tetragonal Fe5GaP (space group P4/mmm, #123); r2SCAN + SOC; orbital magnetic moment of gallium with spins along c: -0.002 Bohr magnetons; orbital contribution to the Ga magnetic moment with spins oriented along the a axis: -0.001 Bohr magnetons
tetragonal ScFePd4Ga2 (space group P4/mmm, #123); r2SCAN + SOC; orbital magnetic moment of iron with spins along c: 0.043 Bohr magnetons; orbital contribution to the Fe magnetic moment with spins oriented along the a axis: 0.051 Bohr magnetons
MnCoB2 (space group Amm2); r2SCAN + SOC; orbital contribution to the Mn magnetic moment with spins oriented along the a axis: 0.009 Bohr magnetons; orbital magnetic moment of manganese with spins along c: 0.010 Bohr magnetons
monoclinic Tl2MnCl4 (space group P2_1/m, #11); r2SCAN + SOC; m_orb(Mn) for M ∥ [1 0 −0.05]: 0.005 Bohr magnetons; Mn orbital moment for magnetization along the b axis: 0.006 Bohr magnetons
monoclinic CaMnGe2O7 (space group C2, #5); r2SCAN + SOC; Mn orbital moment for magnetization along the b axis: -0.017 Bohr magnetons
orthorhombic OsCl2F2 (space group Cmmm, #65); r2SCAN + SOC; orbital magnetic moment of osmium with spins along c: 0.049 Bohr magnetons; orbital magnetic moment of fluorine with spins along c: 0.019 Bohr magnetons; Os orbital moment for magnetization along the b axis: 0.014 Bohr magnetons; F orbital moment for magnetization along the b axis: 0.020 Bohr magnetons
tetragonal W2FeB2 (space group P4/mbm, #127); r2SCAN + SOC; orbital contribution to the Fe magnetic moment with spins oriented along the a axis: 0.118 Bohr magnetons
Sc2Mn2Ge2C (space group C2/m); r2SCAN + SOC; Mn orbital moment for magnetization along the b axis: 0.008 Bohr magnetons; m_orb(Mn) for M ∥ [0.23 0 1]: 0.006 Bohr magnetons
spinel CuFeRh4S8 (space group F-43m, #216); r2SCAN + SOC; orbital moment μL of Fe with magnetisation parallel to [1 −1 1]: 0.064 Bohr magnetons; orbital moment μL of Fe with magnetisation parallel to [110]: 0.064 Bohr magnetons
cubic CrN; r2SCAN + SOC; orbital magnetic moment of chromium with spins along c: -0.019 Bohr magnetons
tetragonal MnGa (space group I4/mmm, #139); r2SCAN + SOC; orbital magnetic moment of manganese with spins along c: 0.007 Bohr magnetons; orbital contribution to the Mn magnetic moment with spins oriented along the a axis: 0.008 Bohr magnetons
monoclinic Ni8RuRh2 (space group C2/m, #12); r2SCAN + SOC; orbital moment μL of Ru with magnetisation parallel to [4 0 −1]: 0.049 Bohr magnetons; orbital moment μL of Rh with magnetisation parallel to [4 0 −1]: 0.050 Bohr magnetons; Ru orbital moment for magnetization along the b axis: 0.044 Bohr magnetons; Rh orbital moment for magnetization along the b axis: 0.055 Bohr magnetons
tetragonal V2MnPd9 (space group P4/mmm, #123); r2SCAN + SOC; orbital magnetic moment of vanadium with spins along c: 0.002 Bohr magnetons; orbital magnetic moment of manganese with spins along c: 0.014 Bohr magnetons; orbital contribution to the V magnetic moment with spins oriented along the a axis: 0.009 Bohr magnetons; orbital contribution to the Mn magnetic moment with spins oriented along the a axis: 0.013 Bohr magnetons
orthorhombic CrRhIr2 (space group Ama2, #40); r2SCAN + SOC; m_orb(Cr) for M ∥ [1 −0.12 0]: 0.063 Bohr magnetons; m_orb(Rh) for M ∥ [1 −0.12 0]: -0.005 Bohr magnetons; m_orb(Cr) for M ∥ [0.58 1 0]: 0.061 Bohr magnetons; m_orb(Rh) for M ∥ [0.58 1 0]: -0.010 Bohr magnetons
monoclinic Cu2MnSnSeS3 (space group Cm, #8); r2SCAN + SOC; m_orb(Mn) for M ∥ [0.86 0.04 1]: 0.008 Bohr magnetons; m_orb(Mn) for M ∥ [−0.75 −0.91 1]: 0.004 Bohr magnetons
orthorhombic MgCd2MnTe4 (space group Pmm2, #25); r2SCAN + SOC; Mn orbital moment for magnetization along the b axis: 0.025 Bohr magnetons; orbital magnetic moment of manganese with spins along c: 0.025 Bohr magnetons
tetragonal FeCo15Ni4 (space group P4/mmm, #123); r2SCAN + SOC; orbital magnetic moment of iron with spins along c: 0.053 Bohr magnetons; orbital contribution to the Fe magnetic moment with spins oriented along the a axis: 0.057 Bohr magnetons
PdPt4Ag (space group P4/mmm); r2SCAN + SOC; orbital magnetic moment of palladium with spins along c: 0.007 Bohr magnetons
tetragonal Sc4FeAg3 (space group P4/mmm, #123); r2SCAN + SOC; orbital magnetic moment of iron with spins along c: 0.056 Bohr magnetons; orbital contribution to the Fe magnetic moment with spins oriented along the a axis: 0.061 Bohr magnetons
hexagonal HfTi2 (space group P6/mmm, #191); r2SCAN + SOC; orbital magnetic moment of titanium with spins along c: -0.035 Bohr magnetons; orbital contribution to the Ti magnetic moment with spins oriented along the a axis: -0.026 Bohr magnetons
rhombohedral V3MnRu4 (space group R-3m, #166); r2SCAN + SOC; orbital magnetic moment of manganese with spins along c: 0.016 Bohr magnetons; orbital contribution to the Mn magnetic moment with spins oriented along the a axis: 0.018 Bohr magnetons
MgMnVF6 (space group P42nm); r2SCAN + SOC; orbital magnetic moment of manganese with spins along c: 0.002 Bohr magnetons; orbital contribution to the Mn magnetic moment with spins oriented along the a axis: 0.002 Bohr magnetons
cubic Nb3V (space group Fm-3m, #225); r2SCAN + SOC; orbital moment μL of V with magnetisation parallel to [1 −1 0]: -0.060 Bohr magnetons
orthorhombic Co5Pt (space group Amm2, #38); r2SCAN + SOC; orbital contribution to the Pt magnetic moment with spins oriented along the a axis: 0.086 Bohr magnetons; Pt orbital moment for magnetization along the b axis: 0.100 Bohr magnetons